First-principles data

formula & symmetry & system & method & calculated band gap [eV] \\
\hline
Cu4Ag2Al9 & C2/m & - & LDA & 0.00 \\
NiAs-type TiSe & P63/mmc & - & r²SCAN+SOC & 0.00 \\
CuInBr4 & C2/m & +2.4% biaxial strain in the (100) plane, other dimensions held & rev-vdW-DF2 & 0.26 \\
Hg3WN4 & I-42m & +1% uniaxial strain along [001] & PBEsol & 0.00 \\